SrInGaS4 (I222) / DD-r2SCANH / optical absorption threshold at 10 per micron 4.785 eV / R(589 nm) 14.64 % / 589 nm refractive index 2.240 / k at 589 nm 0.000 / 193 nm refractive index 3.009 / k at 193 nm 1.293
LaCo4B (P6/mmm), Zr substituting for La (18-fold site), 1 in 6 / PBEsol / lattice parameter a 5.003 Å / length of lattice vector c 6.764 Å / average distance from the dopant site to its 18 nearest neighbors 2.822 Å / relative variation of the volume per atom -1.687 %
Zr3TaSe7Te (Cm), 2D sheet, thickness 1 layer / r2SCAN+D3(BJ) / ΔHf -1.23 eV atom⁻¹
CaYAuGe (F-43m), Ga substituting for Ge, 1 in 8 / optB88-vdW / electronic DOS in a window of about ±0.4 eV centered on the Fermi energy 0.330 states/eV per atom
SrCaMgPSb (Cmc21) / PBEsol+D3 (remark: doubtful: it includes the strain energy of another functional's geometry) / ΔHf -1.08 eV atom⁻¹
Ag2CdSnTe4 (I-42m), selenium replacing tellurium (Se_Te), substituted fraction x = 1/16 / r²SCAN / lattice parameter a 6.466 Å / length of lattice vector c 12.86 Å / average distance from the dopant site to its 4 nearest neighbors 2.664 Å / relative variation of the volume per atom -1.191 %
Ag2O3 (Fdd2), indium replacing silver (In_Ag), doped with 12.5% indium / PBEsol+D3(BJ) (remark: doubtful: it relaxed to a cell whose proportions differ from the given one's by over 8%) / calculated E_gap (HOMO-LUMO) 0.102 eV
Ge9C (Imm2), (100) facet, 3.8 Å thick / WC / electron affinity (EA) 4.19 eV
Ta3MoGa2C2 (P3m1), (11-20) surface, 6.2 Å film / PBEsol / electronic DOS in a window of about ±0.2 eV centered on the Fermi energy 0.614 states/eV per atom
Fe5NiIr5Ga (P1) / PBEsol (remark: not the ground state) / net spin moment 0.99 μ_B/atom
Mg3HgTe4 (P-43m) / PET-OMat-S (machine-learned potential) / Hill shear modulus 10.83 GPa / E_VRH 29.40 GPa / C11 42.44 GPa / C12 30.10 GPa / C44 15.79 GPa / polycrystalline Poisson's ratio ν (Hill average) 0.357
PtSeTe (P3m1), neutral Pt vacancy (site 3 of 5), 45-atom cell, from the pure elements / r²SCAN (remark: doubtful: it includes the strain energy of another functional's geometry) / formation energy E_f 2.14 eV